beta-silicon nitride, Ti at the Si position (Ti<sub>Si</sub>), charge -2, spin 1, about Cs symmetry, nucleus: Si with 4 N at 1.64 to 1.77 Å, 2.97 Å from the atom with the most spin, mean of 2 alike by DFT-HSE06 (remark: the isotropic part lacks core polarization) => isotropic ²⁹Si hyperfine parameter A<sub>iso</sub> -7.33 MHz, b(²⁹Si) (A∥ = a + 2b) -0.84 MHz
alpha-quartz silica (space group P3<sub>2</sub>21, trigonal), Cr at the Si position (Cr<sub>Si</sub>), charge -2, spin 2, about C2 symmetry, nucleus: Si with 4 O at 1.56 to 1.65 Å, 3.11 Å from the atom with the most spin, mean of 2 alike by DFT-HSE06 (remark: the isotropic part lacks core polarization) => isotropic ²⁹Si hyperfine parameter A<sub>iso</sub> -0.51 MHz, b(²⁹Si) (A∥ = a + 2b) -0.54 MHz
Si2N2O (space group Cmc21), P on Si's site, charge -2, spin 1/2, about C1 symmetry, nucleus: Si with 3 N at 1.63 to 1.78 Å and 1 O at 1.66 Å, 3.94 Å from the atom with the most spin by PBEsol on HSE06 geometries (remark: this charge is never the stable one; the isotropic part lacks core polarization) => isotropic ²⁹Si hyperfine parameter A<sub>iso</sub> -6.94 MHz, b(²⁹Si) (A∥ = a + 2b) -1.56 MHz
4H-SiC (space group P63mc), B on C's site next to O on C's site, 4H polytype, charge 0, spin 1/2, on the hexagonal site of C and the quasi-cubic site of C, about Cs symmetry, nucleus: Si with 4 C at 1.86 to 1.90 Å, 3.09 Å from the atom with the most spin, mean of 2 alike by DFT-HSE06 (remark: the isotropic part lacks core polarization) => isotropic ²⁹Si hyperfine parameter A<sub>iso</sub> -27.6 MHz, b(²⁹Si) (A∥ = a + 2b) -1.13 MHz